CsKO2 in #15, V_K^0, 32-site supercell by DFT-HSE06 -> total spin magnetic moment of the cell 1 μ_B